{"compound": "Zn₄BaGeSi₂", "space_group": "P4/mmm", "method": "PET-OMat-S (machine-learned potential)", "lowest optical-branch frequency at the BZ center (negative for an imaginary mode) [cm⁻¹]": 49.73}
{"compound": "W₃Mo₂Ta", "space_group": "P4/mmm", "system": "in the unit cell of TaNb₂W₃", "method": "DFT-r2SCAN", "(ρλ)_c [10⁻¹⁶ Ω m²]": 10.24}
{"compound": "BiZn₂Sr₂SbF₂", "space_group": "P4mm", "method": "DFT-HSE06", "calculated band gap [eV]": 0.5}
{"compound": "Cd₃Hg₃SeTe₅", "space_group": "P3m1", "method": "HSE12", "calculated band gap [eV]": 0.4}
{"compound": "H", "space_group": "P6₃/mmc", "method": "sX-LDA", "remark": "without LO-TO splitting", "highest-frequency Γ mode without LO–TO splitting [cm⁻¹]": 4451}
{"compound": "Sc3NiZn2", "space_group": "P4/mmm", "method": "PBEsol+DMFT", "max. long-lived d moment (PM state) [μ_B]": 0.060, "max. d-shell μ_inst [μ_B]": 1.020, "mass enhancement factor": 1.045}
{"compound": "Hf₂H₄SeS₃", "space_group": "Cm", "method": "TASK", "remark": "doubtful", "CBM effective mass [m₀]": 0.67}
{"compound": "VZr₅C₂N₄", "space_group": "P6̄m2", "method": "DFT-r2SCAN", "DOS near E_F (about ±0.4 eV) [states/eV per atom]": 0.281}
{"compound": "SnPb₄S₃Se₂", "space_group": "Imm2", "system": "-3% (100) biaxial strain", "method": "DFT-r2SCAN", "remark": "without LO-TO splitting", "highest-frequency Γ mode without LO–TO splitting [cm⁻¹]": 220}
{"compound": "C₂NbMo₃", "space_group": "P3̄m1", "method": "PET-MAD-S 1.6 (machine-learned potential)", "ΔE_f [eV per atom]": -0.2}
{"compound": "InHBr2", "space_group": "P63/mmc", "method": "r2SCAN+D3(BJ)", "mass per unit volume [g cm⁻³]": 5.451, "⟨d_NN⟩ [angstrom]": 2.507, "lattice parameter a [angstrom]": 3.666, "c-axis lattice parameter [angstrom]": 14.43, "mean bond length between the In site and its 3 nearest neighbours [angstrom]": 2.116}
{"compound": "YInGe2O7", "space_group": "C2", "system": "+2% biaxial strain in the (001) plane", "method": "r2SCAN+rVV10+SOC", "calculated direct gap E_g,dir [eV]": 3.470}
{"compound": "Ga₂IrRuSr", "space_group": "I4̄m2", "method": "DFT-PBEsol", "(ρλ)_c [10⁻¹⁶ Ω m²]": 39.36}
{"compound": "Al₄Ag", "space_group": "R3̄m", "system": "uniaxial strain ∥ [112̄0]: +2%", "method": "DFT-r2SCAN", "c-axis lattice parameter [angstrom]": 33.76, "mass per unit volume [g cm⁻³]": 4.382, "⟨d_NN⟩ [angstrom]": 2.793, "shortest bond length from Ag to its first coordination sphere [angstrom]": 2.798, "longest Ag bond length in the first coordination shell [angstrom]": 2.931, "average transverse strain [%]": -0.493}
{"compound": "CuTaTi₂", "space_group": "P4/mmm", "method": "DFT-PBEsol", "DOS near E_F (about ±0.2 eV) [states/eV per atom]": 1.261, "avg. Fermi velocity v_F [10⁵ m/s]": 3.110, "ħω_p (directional average) [eV]": 5.199, "basal-plane Drude plasma energy ħω_p [eV]": 5.555, "unscreened plasma frequency along c [eV]": 4.400, "direction-averaged resistivity scaling figure of merit (ρ_0λ) [10⁻¹⁶ Ω m²]": 6.900}
{"compound": "WScCa₂S₃O₃", "space_group": "P1", "method": "PET-OMAD-S (machine-learned potential)", "remark": "without LO-TO splitting", "highest-frequency Γ mode without LO–TO splitting [cm⁻¹]": 742}
{"compound": "ZnAu₂Sr", "space_group": "R3̄m", "system": "in the unit cell of SrRh₂Zn", "method": "DFT-PBEsol", "remark": "without LO-TO splitting", "highest-frequency Γ mode without LO–TO splitting [cm⁻¹]": 200}
{"compound": "MgTe", "space_group": "Fm3̄m", "experiment": "MgTe (zincblende, F-43m): band gap = 3.4 eV (direct, low temperature)", "method": "DFT-HSE06", "calculated band gap [eV]": 1.1}
{"compound": "Pd₂Ta", "space_group": "I4/mmm", "method": "HSEsol", "DOS near E_F (about ±0.2 eV) [states/eV per atom]": 0.320, "avg. Fermi velocity v_F [10⁵ m/s]": 5.949}
{"compound": "In4As2PSb", "space_group": "I-4", "system": "+2% biaxial strain in the (001) plane", "method": "DFT-r2SCAN", "remark": "without LO-TO splitting", "highest-frequency Γ mode without LO–TO splitting [cm⁻¹]": 287}
{"compound": "Ga3AlP2Sb2", "space_group": "R3m", "method": "SevenNet-0 (machine-learned potential)", "average volume per atom [A^3/atom]": 25}
{"compound": "PdSn₃Ba", "space_group": "I4mm", "method": "LDA (VWN)", "DOS near E_F (about ±0.2 eV) [states/eV per atom]": 0.357}
{"compound": "Ga₄Zr₃HfSb₄", "space_group": "I4mm", "method": "r2SCAN-L", "DOS near E_F (about ±0.4 eV) [states/eV per atom]": 0.654}
{"compound": "Sn₂SrBaN₄", "space_group": "I4̄", "system": "uniaxially strained by +1% along [110], zero transverse strain", "method": "DFT-r2SCAN", "strain energy per atom [meV per atom]": 0.820, "uniaxial tensile stress (negative in compression) [GPa]": 1.472}